{"formula": "rhombohedral Al₃Ga₂P₅", "sg": "No. 160", "xc": "DFT-HSE06", "theoretical smallest direct gap [eV]": 2.966}